Simulation summary

- Mg2AgAlTe4 (I-42m), biaxially strained by -1% in the (100) plane: PET-OMAD-S (machine-learned potential) volume 31.4 Å³ per atom
- SrNiGe2 (Cmcm), biaxially strained by -1.2% in the (010) plane: PBEsol volume 19.0 Å³ per atom
- Mg4Li3Ge (R-3m): rMS-RPBEl density of states within about 0.2 eV of the Fermi level 0.369 states/eV per atom
- Cs2TiClBr5 (I4mm): PBEsol shear modulus (Hill average) 6.30 GPa, Young's modulus (Hill average) 16.02 GPa, elastic constant C11 20.95 GPa, elastic constant C12 5.17 GPa, elastic constant C13 8.76 GPa
- NaCaHfNbO6 (F-43m): HSE06@PBE calculated band gap 4.44 eV
- CH7F5N6O2S (P-1): mBEEF mean electron effective mass 8.98 electron masses
- Cs2AgAuSe2 (P-6m2): LDA+SOC (remark: doubtful: differences from other cells or methods may come from unequal k-meshes, smearings or other settings) shear modulus (Hill average) 17.74 GPa, Young's modulus (Hill average) 46.41 GPa, elastic constant C11 85.64 GPa, elastic constant C12 52.70 GPa
- Ni4InSn2Sb (I4/mmm): HSE06 formation energy 0.07 eV per atom
- Fr2HfH6 (P-3m1): HSE06 elastic constant C33 14.26 GPa, elastic constant C44 7.25 GPa, Poisson's ratio (Hill average) 0.241, longitudinal speed of sound in a polycrystal 1.962 km/s, transverse speed of sound in a polycrystal 1.145 km/s, elastic Debye temperature 136.7 K
- CdSnSeTe, 2D form: LDA (remark: doubtful) ionization potential 4.69 eV
- Zr5Al3C (P63/mcm): r2SCAN formation energy -0.59 eV per atom
- SrPbTeO6 (P312): WC calculated smallest direct gap 2.011 eV
- BaPd2S4 (P21/m): HSE06 calculated band gap 1.87 eV
- LiMnAs (P4/nmm): PBEsol+DMFT (remark: not the ground state; doubtful: the result may owe much to the strain of another method's geometry) largest lasting moment of a d shell in the paramagnet 2.611 μB, largest instantaneous moment of a d shell 3.035 μB
- ScMo2AlIn3 (Cmmm), Cmmm configuration, 50% heteroatomic pairs: r²SCAN+D3(BJ) (remark: doubtful: it includes the strain energy of another functional's geometry) energy relative to the Fmm2 order -0.320 meV/atom
- Fe2AlS2 (I4/mmm): PET-OMat-S (machine-learned potential) elastic constant C11 109.0 GPa, elastic constant C12 83.38 GPa, elastic constant C13 27.52 GPa, elastic constant C33 54.86 GPa, elastic constant C44 -4.38 GPa